CdO (cadmium oxide) in P3m1, #156, cadmium-site aluminum (Al(Cd)) (site 2 of 6), 1 in 24 by HSE06 (remark: doubtful) → total spin magnetic moment of the cell 0.000 μ_B, largest on-site spin moment 0.000 μ_B
Ge₄K₂Rb₅SrZn₄ in Cm, #8, far pair by rev-vdW-DF2 (remark: doubtful) → total spin magnetic moment of the cell 0.258 μ_B, largest on-site spin moment 0.007 μ_B
Ca3VN3 in Cmcm, Ti substituting for V, 1 in 4 by PBEsol (remark: doubtful) → total spin magnetic moment of the cell 0.333 μ_B, largest on-site spin moment 0.109 μ_B
AlB₄Ga₃N₈ in Cm, #8, neutral nitrogen vacancy (V(N)) (site 5 of 6), 32-atom cell by Hartree-Fock → total spin magnetic moment of the cell 1 μ_B, largest on-site spin moment 0.190 μ_B
RuSe₂ (ruthenium selenide) in Pa3̄, #205, neutral antisite ruthenium on the selenium sublattice (Ru(Se)), 24-atom cell by PBEsol → total spin magnetic moment of the cell 1.969 μ_B, largest on-site spin moment 0.981 μ_B
Hf₂ZrTiS₈ (hafnium zirconium titanium sulfide) in P3m1, #156, neutral sulfur vacancy (V(S)) (site 1 of 8), 36-atom cell by r2SCAN+D3(BJ) (remark: doubtful: the moment doesn't fit the electron count, so bands are partly filled on this k-mesh) → total spin magnetic moment of the cell 1.534 μ_B, largest on-site spin moment 0.279 μ_B
SrMg2CrN4 in Pmn21, O substituting for N (site 1 of 3), 1 in 16 by PBEsol → total spin magnetic moment of the cell 1 μ_B, largest on-site spin moment 0.581 μ_B
hexagonal BaTiO3 in P63/mmc, Ru substituting for Ti (site 1 of 2), 1 in 6 by HSE06 → total spin magnetic moment of the cell 2 μ_B, largest on-site spin moment 1.494 μ_B